| compound | case | functional | remark | result |
|---|---|---|---|---|
| amorphous InGaZnO4 | Zn atom (neighbours O at 1.92, 1.94, 1.97 and 2.01 Å; nearest metal Zn at 2.72 Å), defect-free, quenched sample 3 | r²SCAN | not checked against measurements; a learned potential made the glass | Zn 1s binding energy shift in the initial-state approximation, relative to the Zn mean in the pristine film 0.21 eV |
| amorphous phase of In-Ga-Zn-O with 1:3:6 cation stoichiometry | Zn atom (bonded to 4 O; 3.76 Å from the defect) at an O vacancy holding one H (charge +1; as H on metal; the missing O was bonded to 1 In, 1 Ga and 2 Zn; nearest metals Ga at 1.9 Å, Zn at 2.0 Å, Zn at 2.4 Å, In at 2.8 Å and Zn at 3.6 Å) | r²SCAN | not checked against measurements; a learned potential made the glass; without the cell's charged background, about 0.2 eV higher per unit of positive charge; with the core hole its sign may differ | Zn 1s binding energy shift in the initial-state approximation, relative to the Zn mean in the pristine film 0.18 eV; defect-induced initial-state shift in the Zn 1s binding energy of the same atom 0.04 eV |